compound; symmetry; theory; strongest IR peak position [cm-1]; intensity of the strongest IR band [km/mol]; sum of IR intensities [km/mol]; highest polar LO phonon frequency [cm-1]
MgFe(CO3)2; P-1; r²SCAN+U and HSE06; 1431; 2855; 7612; 1598
RhPS4; P-1; r²SCAN+rVV10 and r²SCAN; 629; 823; 1476; 656
BaSn2O3; C2; r²SCAN; 430; 938; 4028; 695
MgZr(SO4)3; R3c; r²SCAN; 956; 5104; 16794; 1341
Ba2Cu3O5; Cmmm; r²SCAN and HSE06; 440; 1301; 5995; 667
Zn3Al2SeS5; R3; r²SCAN; 438; 1140; 3918; 477
SrCaZn2F8; I-4; r²SCAN; 421; 801; 2681; 512
InMoO4; P-3m1; r²SCAN+U; 831; 3069; 4486; 971
Cd3TeS2; Fdd2; r²SCAN+rVV10 and r²SCAN; 238; 350; 1534; 294
BiNiRhO6; P42nm; r²SCAN+U and PBEsol+U; 512; 2905; 11582; 694
Zn4Se3S; P-43m; r²SCAN; 210; 663; 1635; 305
V5W3O20; P1; r²SCAN+U and HSE06; 596; 4773; 36953; 1062
RbMoO(PO4)Cl; P4/nmm; r²SCAN+U and HSE06; 988; 4272; 7315; 1170
Ba(ClO3)2; Fdd2; r²SCAN; 905; 1235; 3834; 1079
ZnGaAlSe4; I-4; r²SCAN; 344; 656; 1727; 386
Ba3Mo2O9; R-3c; r²SCAN; 749; 3623; 10745; 843
BaLa2MnS5; I4/mcm; r²SCAN and HSE06; 126; 944; 4436; 402
SnBr2; Pnma; r²SCAN+rVV10 and r²SCAN; 50; 244; 571; 185
fibrous red P; P-1; r²SCAN+rVV10 and r²SCAN; 200; 1.34; 9.59; 476
SrV3O8; C2/m; r²SCAN+U and HSE06; 719; 4000; 18743; 1003
C5H9LuN2O8; C2221; r²SCAN+rVV10 and r²SCAN; 3456; 1668; 14519; 3476
AgInSiS4; I-4; r²SCAN; 525; 993; 2465; 552
BaCa2Te3; P-3m1; r²SCAN+rVV10 and r²SCAN; 152; 839; 1369; 211
Sr2YF8; P-1; r²SCAN and HSE06; 242; 291; 2682; 458
Sr4CoTaO8; Cmmm; r²SCAN+U; 409; 2548; 12548; 761
SrZrF6; Cmme; r²SCAN; 476; 604; 2604; 612
langasite-type Ca3Ga3TaSi2O14; -; r²SCAN; 600; 2883; 16683; 1038
SbO(PO4); C2/c; r²SCAN; 1055; 1563; 5767; 1201
Ca2SiSe4; Pnma; r²SCAN+rVV10 and r²SCAN; 436; 369; 2081; 462
behierite (TaBO4); -; r²SCAN; 830; 3198; 7988; 1164
GaAlO3; Pna21; r²SCAN; 458; 334; 3723; 852
Lu4Hf3O12; P-1; r²SCAN; 353; 3015; 16916; 716